Simulation summary

C on O's site in a stack of monoclinic HfO2(001) between Ti3AlC(001) electrodes, 1.5 Å from the electrode's outer plane at interface 1, at a site bonded to 2 Hf + 1 Ti, 7.5×10¹³ per cm² by DFT-PBEsol (remark: one site in one model; the defect moves or rebonds away from this site) -> Bader electron transfer from the defect to the electrode -1.16, charge state of the C atom by Bader charge partitioning -2.17 e
hydroxylated m-ZrO2(-111) slab carrying 4.5 bridging OH per nm², reaction O-H* + MoO2Cl2 → O-MoO2Cl* + HCl, at a gas pressure of 10 Pa, in a 1.33 nm² simulation cell by transition-state theory on ωB97M-V//r2SCAN+rVV10 (remark: not checked against measurements) -> kB T² d ln k_des/dT for the gaseous product at 250 °C 0.54 eV, log10 of the rate coefficient for desorption of the gaseous product in s⁻¹ at 250 °C 10.2
SeEt2 adsorbed on α-cristobalite SiO2(101) with 4.9 single silanols per nm², non-dissociative adsorption, θ = 0.61 nm⁻² by r2SCAN+rVV10 -> substrate deformation energy E_def,sub 0.11 eV, adsorbate strain energy (distortion/interaction analysis) 0.02 eV, interaction energy of the deformed adsorbate and surface -0.87 eV, nonlocal dispersion contribution to the adsorption energy -0.29 eV
amorphous ternary oxide containing indium and zinc in a mole ratio of 1 to 3, O atom (bonded to 1 In and 3 Zn; 2.78 Å from the defect) at an O vacancy (charge 0; the missing O was bonded to 1 In and 3 Zn; nearest metals Zn at 1.4 Å, Zn at 1.8 Å, In at 2.0 Å, Zn at 2.5 Å and Zn at 3.1 Å) by DFT-r2SCAN (remark: such values missed their lab check; a learned potential made the glass; the structure isn't a minimum in HSE06) -> ¹⁷O quadrupolar coupling constant C_Q 1.91 MHz, asymmetry parameter of the nuclear quadrupole interaction 0.13
amorphous ternary oxide containing indium and gallium in a mole ratio of 2 to 1, O atom (bonded to 2 In and 1 Ga; 2.68 Å from the defect) at interstitial H (charge -1; as H on metal; nearest metals In at 1.8 Å, In at 2.2 Å, Ga at 2.3 Å, In at 2.6 Å and Ga at 3.5 Å) by DFT-r2SCAN (remark: not checked against measurements; a learned potential made the glass; usually not the lowest form at this charge; without the cell's charged background, about 0.2 eV higher per unit of positive charge; with the core hole its sign may differ) -> initial-state O 1s binding energy relative to the average for oxygen in the defect-free film -0.26 eV, O 1s binding energy shift without final-state effects, relative to the same atom in the absence of the defect -0.35 eV
the reaction CCN* → CN* + C* on Rh(211) by r2SCAN+rVV10//rev-vdW-DF2 (remark: the same calculation in rev-vdW-DF2 missed its lab check; the slab's lower magnetic state isn't used) -> ETS − EIS, with the adsorbed reactant as initial state 0.70 eV
the aqueous cleavage of the Ga-O bond of Ga(OH)2(H2O)-OGa(OH)2(H2O) (a cluster model of Ga2O3) by oxalic acid, 3 further explicit waters, etchant at 1 mol/L, a path on which the metal first binds the new group by r2SCAN-D4/SMD//B3LYP-D4 (remark: this method missed its lab check; the metal has fewer neighbors than in many solids, so may react far more easily than its film; the metal may hold too few waters; ωB97M-V's barriers on metals are below measured ones; forms with a further bridge, which can be much lower, were left out) -> ΔG‡ at 25 °C (maximum rise in G from the reactants or any prior minimum) 54.5 kJ mol⁻¹, log10 of the per-bond transition state theory rate in s⁻¹ at 25 °C in 1 M etchant 3.2
beta-silicon nitride (space group #176), chromium atom occupying a silicon lattice site (Cr_{Si}), charge +1, spin 1/2, about Cs symmetry, nucleus: N with 2 Si at 1.76 to 1.77 Å and 1 Cr at 1.77 Å, 1.77 Å from the atom with the most spin, mean of 3 alike by r2SCAN on HSE06 geometries (remark: in a test radical the isotropic part was over 25% off the all-electron value) -> a_iso(¹⁴N) -8.12 MHz, ¹⁴N anisotropic hyperfine constant b (A∥ = a + 2b) -3.04 MHz
gas-phase dissociation NbF4(NHMe) → NbF3(NHMe) + F by PBE0-D3(BJ)//ωB97X-D3(BJ) (remark: not checked against measurements) -> 0 K bond dissociation energy 5.24 eV
2H-WS2 (space group P63/mmc), Cl on S's site next to N on S's site, 2H polytype, at the measured lattice, charge 0, atom: W with 1 N at 2.01 Å, 4 S at 2.39 to 2.40 Å and 1 Cl at 2.52 Å, 2.0 Å from the defect by r2SCAN ΔSCF (remark: such values missed their lab check, which had only other elements) -> change in tungsten 4f binding energy from its perfect-crystal value 0.28 eV, initial-state W 4f binding-energy shift with respect to the pristine crystal 0.28 eV, core-hole screening component of the tungsten 4f XPS chemical shift vs. the defect-free crystal 0.00 eV
the Σ35 (513)[11-2] symmetric tilt grain boundary in diamond-cubic Si by DFT-r2SCAN -> radius of the largest empty sphere, measured to the nearest atom center 2.73 Å
amorphous In2O3, O atom (bonded to 3 In; 3.24 Å from the defect) at an O vacancy (charge +2; the missing O was bonded to 4 In; nearest metals In at 2.2 Å, In at 2.5 Å, In at 2.9 Å, In at 3.0 Å and In at 3.6 Å) by LAK on r2SCAN geometries (remark: such values missed their lab check; a learned potential made the glass) -> ¹⁷O quadrupolar coupling constant C_Q 5.47 MHz
Zr(NEtMe)4 adsorbed on bare bixbyite Y2O3(111), coverage 0.52 per nm², intact by r2SCAN+rVV10 (remark: not checked against measurements) -> E_ads (negative for stable adsorption) -3.36 eV
pristine Ir(111), Ru atom (in C5H5Ru; bonded to 5 C, and to 3 Ir of the surface) of the adsorbed product of the step RuCp2 → Ru(C5H5)* + C5H5*, adsorbed at an areal density of 0.98/nm² by r2SCAN on r2SCAN+rVV10 geometries (remark: the product may have lower forms) -> ground-state q_Bader(Ru) 0.43 e, atoms-in-molecules (AIM) charge on Ru with the core vacancy present and its charge counted 0.10 e, increase in the adsorbate's Bader electron population with the core hole (an overestimate of the charge transfer) 1.18
SiF3N(CH3)2(ads) → SiF2N(CH3)2(ads) + F(ads) on tetragonal MoSi2(110) (Mo/Si termination) by RPBE//rev-vdW-DF2 (remark: not checked against measurements) -> reaction energy with each species adsorbed separately -0.40 eV
the reaction N2H4* → NH2NH* + H* on Mo(110) precovered with 1.7 PhEt per nm², 1.75 nm² cell, PhEt: ethylbenzene by harmonic transition-state theory on RPBE//rev-vdW-DF2 (remark: the search may have missed a lower arrangement of the layer) -> decadic logarithm of the forward rate coefficient in s⁻¹ at 200 °C 10.6, decadic logarithm of the forward rate coefficient in s⁻¹ at 300 °C 11.0, decadic logarithm of the forward rate coefficient in s⁻¹ at 400 °C 11.4, log10 of the reverse reaction rate per site in s⁻¹ at unit coverages and 300 °C -1.0
amorphous In-Ga-Zn-O (In:Ga:Zn = 1:1:4), In atom (bonded to 6 O; to 5 O without the defect; 2.67 Å from the defect) at interstitial H (charge -1; as a hydroxyl; nearest metals Zn at 2.5 Å, In at 2.5 Å, Zn at 2.6 Å, Zn at 2.6 Å and In at 2.7 Å) by HSE06 on r2SCAN geometries (remark: such values missed their lab check, which had only other elements; a learned potential made the glass; it may ionize in a larger cell; metals trap two of the electrons, and in HSE06 such forms are almost never as stable as charge +1; includes a lasting rearrangement of the glass) -> ¹¹⁵In NMR quadrupolar coupling parameter C_Q 90 MHz
amorphous In-Ga-Zn oxide (In:Ga:Zn = 1:3:6), Zn atom (bonded to 4 O; 3.54 Å from the defect) at an O vacancy (charge 0; the missing O was bonded to 1 Ga and 3 Zn; nearest metals Zn at 1.5 Å, Zn at 1.6 Å, Zn at 1.9 Å, Ga at 2.6 Å and Zn at 3.1 Å) by DFT-r2SCAN (remark: not checked against measurements; a learned potential made the glass; includes a lasting rearrangement of the glass; with the core hole its sign may differ) -> initial-state Zn 1s binding energy relative to the average for zinc in the defect-free film 0.03 eV, Zn 1s binding energy shift without final-state effects, relative to the same atom in the absence of the defect 0.48 eV
the reaction CH3CCH* → CH2CCH* + H* on Si-terminated NiSi2(111) by rev-vdW-DF2 -> stretched C-H bond length in the TS geometry (bond breaking) 1.68 Å, imaginary frequency of the transition state (magnitude, rigid slab) 924 cm⁻¹, net atomic Bader charges summed over the adsorbate in the transition state -1.81 e, ΔZPE‡ (forward) -0.16 eV
Cu (copper) (space group #225), osmium on a copper site at a coherent twin boundary (CTB) on (111) by RPBE on r2SCAN geometries (remark: not checked against measurements) -> E_seg at the site nearest the fault plane, negative for binding 0.037 eV, segregation energy at the lowest-energy site near the fault (negative = bound) -0.010 eV
atomic Al adsorbed on Al/Sc-terminated Al3Sc(111) precovered with 16.4 Al per nm², slab cell with a surface area of 1.16 nm² by rev-vdW-DF2 (remark: the surface itself rearranges; the layer rearranges into a lower form than its reference; an adsorbed state may be short-lived) -> net charge of the adsorbed species by Bader analysis 0.18 e, work function change upon adsorption, ΔΦ 0.06 eV, top harmonic vibrational frequency of the adsorbed species 186 cm⁻¹
amorphous Al2O3 with 7.2 OH per nm², acetylacetone (enol) adsorbed, 1.11 nm² cell by optB88-vdW//r2SCAN+rVV10 (remark: not checked against measurements; one patch of a glass that a learned potential made; the slab has a lower form) -> molecular adsorption energy, E(surface + molecule) − E(surface) − E(molecule) -1.52 eV
dissociation of aqueous [TaCl2(OH)3(H2O)] into H⁺ and [TaCl2(OH)4]⁻ by ωB97M-V/SMD//B3LYP-D4 with no outer waters and a literature proton hydration energy (remark: this method missed its lab check; the method's mean absolute error on like measurements is 4.1 log units) -> pKa value at 25 °C -1.2, standard-state reaction Gibbs free energy (25 °C) -6.9 kJ mol⁻¹
layered hexagonal (held flat) AlN with Nd on 33.3% of the cation sites, stress-free, one quasi-random Al32Nd16N48 cell by DFT-r2SCAN (remark: the same calculation in HSE06 missed its lab check; 4f levels left out) -> theoretical bandgap energy (counting any defect levels) 1.5 eV
gaseous TaHF, name: fluorohydridotantalum by r2SCAN-D4//ωB97X-D3(BJ) (remark: not checked against measurements) -> anion vertical detachment energy 1.00 eV
wet-etch step in which HF in water breaks the Ge-O bond of the GeO2 cluster model Ge(OH)3-OGeH3, 3 extra explicit H2O, [etchant] = 1 M, associative pathway by ωB97M-V/SMD//B3LYP-D4 (remark: this method missed its lab check) -> electronic energy of the post-reactive complex measured from the reactants at infinite separation -45.3 kJ mol⁻¹
amorphous In-Ga-Zn-O (In:Ga:Zn = 2:1:1), O vacancy (charge +1) by HSE06 on r2SCAN geometries (remark: not checked against measurements; a learned potential made the glass; such forms are almost never the stable ones; some sites may ionize in a larger cell) -> site-averaged root-mean-square width of the overall ESR hyperfine envelope from In, Ga and H nuclei (24 sites) 223.9 mT, smallest overall electron spin resonance rms line width due to In, Ga and H hyperfine structure among 24 sites 61.9 mT, σ of the entire EPR pattern (In, Ga and H hfs), max of 24 sites 443.8 mT, 1σ variation in the total rms hyperfine broadening of the ESR spectrum by In, Ga and H nuclei over 24 sites 122.2 mT
gaseous ZrHCl2, name: dichlorohydridozirconium by ωB97X-D3(BJ) -> zero-point vibrational energy 0.195 eV
SiHF(a) → SiH(a) + F(a) step on the C49-TiSi2(021) slab terminated by Si (bulk cell with a < c < b) by r2SCAN+rVV10//rev-vdW-DF2 (remark: the same calculation in rev-vdW-DF2 missed its lab check) -> ETS − EIS, with the adsorbed reactant as initial state 0.72 eV
the gas-phase dissociation Mg(NEtMe)(OH) → Mg(OH) + NEtMe by B2GP-PLYP-D3(BJ)//ωB97X-D3(BJ) (remark: not checked against measurements) -> 0 K bond dissociation energy 2.90 eV
the transition state of the gas-phase abstraction TiCl4 + CH3 → TiCl3 + CH3Cl, doublet path by ωB97X-D3(BJ) -> absolute frequency of the imaginary mode 686 cm⁻¹, r_Ti–C (extra reactant–reactant bond) 3.90 Å, bond order (Mayer) of the additional Ti···C bonding interaction between the reactants 0.18, sum of Hirshfeld charges on the atoms of the first reactant -0.11 e, spin density summed over the first reactant's atoms 0.38
bare Ru(0001), full inhibitor layer of C6H6 (bound by C6H6 → C6H6*), 1.57 nm² cell, 2.5 molecules per nm² by r2SCAN+rVV10 (remark: this method missed its lab check on layers' densities and losses) -> mean energy of reaction per molecule -2.35 eV, reaction energy of putting back the most weakly held molecule -1.77 eV